crystal & space group & system & theory & remark & result \\
\hline
MgCuZn4O6 & P3m1 & at 4 GPa & DFT (PBE) & - & total magnetic moment per atom 0.04 μB/atom \\
MgZn2Se3 & P3m1 & - & SevenNet-l3i5 (machine-learned potential) & without LO-TO splitting & highest-frequency Γ mode without LO–TO splitting 306 cm^-1 \\
kappa-AlFe$_{3}$C & Pm$\bar{3}$m & -2.25% biaxial strain in the (110) plane, other dimensions held & r2SCAN meta-GGA & - & electronic density of states near the Fermi level (within about 0.2 eV) 0.602 states/eV per atom; spin polarisation near the Fermi level 28.31 %; maximum local spin moment 1.576 μ_B \\
MnFe3 & P-6m2 & - & DFT-LDA & - & electronic density of states near the Fermi level (within about 0.2 eV) 1.164 states/eV per atom; relative energy vs. the C2/m polymorph -86.76 meV atom⁻¹ \\